Within PBEsol on rescaled r²SCAN geometries, the C-H interstitial pair in rhodium (Rh) (Fm-3m) (108-site cell, d(C–H) = 3.98 Å, 1 host neighbor in common, CN(C–Rh) = 6, CN(H–Rh) = 6) (remark: not checked against measurements) is found to have a pair binding energy (positive when binding is favorable) of -0.061 eV.

An N atom (in C6H17N3Zr; bonded to 2 C and Zr; one of 2 alike) of the adsorbed product of the step O-Zr(NMe2)3* + O → O-Zr(NMe2)2(NMeCH2)* + OH (earlier: Zr(NMe2)4 binds at O-H and loses NMe2 as HNMe2) on α-cristobalite SiO2(101) with 4.9 single silanols per nm² (coverage 0.61 per nm²) was studied in r²SCAN+rVV10 (remark: the product may have lower forms), where its N-C bond distance equals 1.45 Å, its N-Zr bond distance equals 2.05 Å and its vertical position with respect to the top non-H surface atom prior to adsorption equals 2.3 Å.

A Ga atom (bonded to 4 O; 2.32 Å from the defect) at interstitial H (charge -1; as H on metal; nearest metals Ga at 1.7 Å, In at 1.8 Å, Ga at 2.3 Å, In at 2.8 Å and Ga at 3.6 Å) in amorphous ternary oxide containing indium and gallium in a mole ratio of 1 to 5 was studied in r²SCAN (remark: such values missed their lab check; a learned potential made the glass; usually not the lowest form at this charge), where its ⁷¹Ga quadrupolar coupling constant C_Q equals 23.4 MHz and its EFG asymmetry parameter η equals 0.21.

Within r²SCAN with half a core hole, an O atom (neighbours Zn at 1.83 Å (which has 3 O), Zn at 1.97 Å (5 O), In at 2.04 Å (4 O); 2.59 Å from the defect) at an O vacancy (charge +2; the missing O was bonded to 1 In and 3 Zn; nearest metals Zn at 1.9 Å, Zn at 2.3 Å, Zn at 2.4 Å, In at 2.5 Å and In at 3.3 Å) in amorphous ternary oxide containing indium and zinc in a mole ratio of 2 to 1 (broadening of 1 eV, energy axis shifted so the ZnO peak matches experiment) (remark: not checked against measurements; a learned potential made the glass) is found to have an O K-edge absorption intensity at the top of peak 1 of 4 (as a cross section) of 0.83 Mb, an O K-edge XAS intensity at the top of peak 2 of 4 (as a cross section) of 1.11 Mb, a σ_peak (O K-edge XAS, peak 3 of 4) of 0.66 Mb and an O K-edge absorption cross section at the 4th of 4 peaks of 0.43 Mb.

Within ωB97M-V//ωB97X-D3(BJ), the reactant complex of the gas-phase oxidative addition Rh(Me-amd)(CO)2 + N2H4 → Rh(Me-amd)(NH2)2(CO)2 (singlet; Me-amd: N,N'-dimethylacetamidinate) (remark: not checked against measurements) is found to have a 298 K enthalpy referenced to the isolated reactants of -23.1 kJ/mol.

(Nd + Ta)-doped rutile TiO2 (16-f.u. cell, Ti sites substituted with 1 Nd and 1 Ta) (lowest-energy configuration in the search, zero-stress geometry, symmetry Cm, a ≤ b along the parent rutile axes) was studied in r²SCAN+rVV10 (remark: not checked against measurements; the rutile cell is partly reconstructed; the rutile cell can't hold a distortion that may lower it; the cell is polar, so this may be a frozen ferroelectric's response; undoped rutile TiO2 comes out much too soft; includes local shifts around the defects), where its P_ion (formal charges) equals 13.0 μC/cm2.

an La atom inserted into amorphous Nb2O5 (E_F = (E_VBM + E_CBM)/2) was studied in r²SCAN (remark: not checked against measurements; a learned potential made the glass), where its lowest-energy charge state equals 3 e.

Within r²SCAN+rVV10, the reaction O-H* + TiF4 → O-TiF3* + HF (first ligand exchange) on hydroxylated monoclinic HfO2(-111), with 2.3 terminal OH and 2.3 bridging OH per nm² (1.31 nm² cell) is found to have a new Ti-O bond length in the product of 1.73 Å.

adsorbed Si3H8 reacting with adsorbed I to give adsorbed SiH3SiH2SiH2 plus adsorbed HI on the Si-terminated (10-12) surface of NbSi2 precovered with 5.2 I per nm² (in-plane cell area 1.53 nm²) was studied in RPBE//rev-vdW-DF2 (remark: the layer rearranges into a higher form than its reference, and a lower one may exist; the barrier may be too high, as the path starts above the reactants' lowest state; the surface itself rearranges), where its reverse activation barrier from the separately adsorbed products equals 1.47 eV.

the dissociation of adsorbed MoBr4 into adsorbed MoBr3 and Br on the I-covered, Si-terminated Mo3Si(110) surface (5.9 I nm⁻²) (in-plane cell area 1.35 nm²) was studied in harmonic transition-state theory on r²SCAN+rVV10//rev-vdW-DF2 (remark: the same calculation in rev-vdW-DF2 missed its lab check on clean surfaces' barriers; any barrier to entering the layer is left out; may be too fast, as any rise to the separated fragments isn't counted), where its log10 γ (reaction probability per gas-phase collision with the surface, no blocking by the layer, 300 °C) equals -7.7.

Within r²SCAN, an O atom (bonded to 1 Ga and 3 Zn; 3.48 Å from the defect) at interstitial H (charge -1; as a hydroxyl; nearest metals Zn at 2.5 Å, Zn at 2.5 Å, In at 2.7 Å, Ga at 2.7 Å and Zn at 3.2 Å) in non-crystalline In–Ga–Zn oxide with [In]:[Ga]:[Zn] = 2:1:3 (remark: not checked against measurements; a learned potential made the glass; it may ionize in a larger cell; metals trap two of the electrons, and in HSE06 such forms are almost never as stable as charge +1; without the cell's charged background, about 0.2 eV higher per unit of positive charge; with the core hole its sign may differ) is found to have an initial-state O 1s core-level binding energy shift relative to the O average in the defect-free film of -0.22 eV and an O 1s binding energy shift in the initial-state approximation, relative to the same atom without the defect of -0.10 eV.

the second transition state in the aqueous oxidation of the Si-H bond of SiH2(NH2)-H (a cluster model of hydrogen-rich nitride or polysilazane) by H2O2 (3 further explicit waters, etchant at 1 mol/L, multistep oxidation; at this point: H-O forms, Si-H breaks and O-O breaks) was studied in B3LYP-D4/C-PCM, where its interatomic distance r(Si-H) for the bond to the departing group equals 1.605 Å and its magnitude of the unstable-mode frequency equals 701 cm⁻¹.

amorphous Ta36Al54C10 (a-Ta36Al54C10) (generated by the melt-quench method, ionic motion neglected) was studied in r²SCAN + Kubo-Greenwood on PBEsol geometries (remark: this method missed its lab check on glasses; a learned potential made the glass), where its residual electrical resistivity ρ_res equals 194 μΩ cm.

Within r²SCAN+rVV10 on rev-vdW-DF2 geometries, an ordered monolayer of the carboxylic acid C11H5F17O2 (R-COOH → RCOO* + ½ H2, R = 1H,1H,2H,2H-perfluorodecyl) on pristine (111) facet of Pd (molecular coverage 3.05 nm⁻², 1 per periodic cell) (remark: this kind of calculation missed its lab check; r2SCAN+rVV10's magnetism here may be an artefact; such changes were mostly too negative) is found to have a work function difference (coated minus uncoated) of 0.67 eV.

Within harmonic transition-state theory on optB88-vdW//rev-vdW-DF2, Si3H8* dissociation to SiH3SiHSiH3* + H* over I-precovered (5.9 nm⁻²), Si-terminated C54-TiSi2(111) (in-plane cell area 1.36 nm²) (remark: the same calculation in rev-vdW-DF2 missed its lab check on clean surfaces' barriers; it may split as it lands; the layer has a lower arrangement that the search missed) is found to have a log10 k_fwd (s⁻¹) at 200 °C of -1.5, a log10 k_fwd (s⁻¹) at 300 °C of 0.7 and a log10 k_fwd (s⁻¹) at 400 °C of 2.3.

the bond-breaking step HCOOH* → COOH* + H* on fluorine-precovered ruthenium (0001), 11.8 F nm⁻² (in-plane cell area 1.02 nm²) was studied in r²SCAN+rVV10//rev-vdW-DF2 (remark: the same calculation in rev-vdW-DF2 missed its lab check on clean surfaces' barriers; any barrier to entering the layer is left out), where its transition-state energy referenced to the vapor-phase reactant equals 0.00 eV.

Within DD-PBE0 on HSE06 geometries, a S atom occupying a N lattice site complexed with a Mn atom occupying a Ga lattice site in gallium nitride (GaN) (charge 0, spin 5/2, about Cs symmetry, nucleus: Ga with 3 N at 1.91 to 1.92 Å and 1 S at 2.23 Å, 3.72 Å from the atom with the most spin, mean of 2 alike) is found to have an e²qQ/h for ⁶⁹Ga of 34.1 MHz and an integrated spin magnetization in the atom's Voronoi volume of 0.008 electrons.

Within r²SCAN ΔSCF on r²SCAN+rVV10 geometries, a surface O atom (bonded to 2 H and 2 La; donating 2 H bonds to O; 0.3 Å above the adsorbate-free surface's top heavy atom) beside reacted HBr (split into Br (on La) and H (on O)) on hydroxylated hexagonal La2O3(0001), with 10.0 OH per nm² (coverage 0.83 per nm²) (remark: its lab check passed, but had no case like this; one of several forms of this termination; the surface is metastable, as it has a lower form; the substrate's O line converged slowly; other products may be lower) is found to have an O 1s XPS shift due to initial-state effects, measured from the substrate's own peak of 2.13 eV.

Within transition-state theory with Eckart tunneling on PBE0-D3(BJ)//ωB97X-D3(BJ), the gas-phase silylation IrCl(CO)3 + SiH2Cl2 → Ir(SiHCl2)(CO)3 + HCl (remark: not checked against measurements) is found to have a log₁₀ of the second-order rate constant (cm³ molecule⁻¹ s⁻¹) in the infinite-pressure limit at 100 °C of -19.8, a log₁₀ of the second-order rate constant (cm³ molecule⁻¹ s⁻¹) in the infinite-pressure limit at 200 °C of -18.8, a log₁₀ of the second-order rate constant (cm³ molecule⁻¹ s⁻¹) in the infinite-pressure limit at 300 °C of -18.0 and a log₁₀ of the second-order rate constant (cm³ molecule⁻¹ s⁻¹) in the infinite-pressure limit at 400 °C of -17.5.

Silver atoms randomly occupying aluminum lattice sites in aluminum (Al) (Fm-3m) (12.0 defects per 100 lattice sites, static lattice, directionally averaged) was studied in PBEsol + Kubo-Greenwood, where its residual (zero-temperature) resistivity equals 9.9 μΩ cm and its residual electrical resistivity normalized by defect concentration equals 0.82 μΩ cm per % of sites.

Within r²SCAN, an O atom (bonded to 2 Ga and 1 Zn; 3.16 Å from the defect) at interstitial H (charge -1; as H on metal; nearest metals Ga at 1.7 Å, Zn at 1.7 Å, Ga at 3.0 Å, Ga at 3.1 Å and Ga at 3.2 Å) in amorphous Ga-Zn oxide (Ga:Zn = 5:1) (remark: such values missed their lab check; a learned potential made the glass; usually not the lowest form at this charge; includes a lasting rearrangement of the glass) is found to have a ¹⁷O quadrupole coupling constant (C_Q) of 6.29 MHz and an EFG asymmetry parameter η of 0.17.

A Ga atom (bonded to 4 O; 3.34 Å from the defect) at an O vacancy (charge +2; the missing O was bonded to 2 Ga and 1 Zn; nearest metals Ga at 2.0 Å, Ga at 2.1 Å, Zn at 2.5 Å, Ga at 3.3 Å and Ga at 3.4 Å) in amorphous Ga-Zn oxide (Ga:Zn = 1:1) was studied in r²SCAN (remark: such values missed their lab check; a learned potential made the glass), where its ⁷¹Ga quadrupolar coupling constant C_Q equals 17.0 MHz and its EFG asymmetry parameter η equals 0.47.

Within r²SCAN, an extra Ni atom in borophosphosilicate glass with three B and two P to 14 Si (charge 0, mean over cells' lowest sites) (remark: not checked against measurements; the glass is a bond-switching model) is found to have a solution energy relative to bulk Ni of 2.54 eV and a solution energy relative to a free Ni atom of -2.05 eV.

Within r²SCAN on r²SCAN+rVV10 geometries, a surface O atom (bonded to H and Si, and to Zn of the adsorbate; 0.1 Å below the adsorbate-free surface's top heavy atom) beside reacted ZnEt2 (split into C2H5Zn (on Ge and O) and C2H5 (on Si)) on Si0.5Ge0.5(100), with OH on each dimer's Si and H on its Ge, on alternate sides of the row (coverage 0.82 per nm²) (remark: one random arrangement of the alloy; other products may be lower) is found to have a ground-state QTAIM charge of O of -1.44 e and a final-state Bader charge of O, including the core-hole charge of -0.90 e.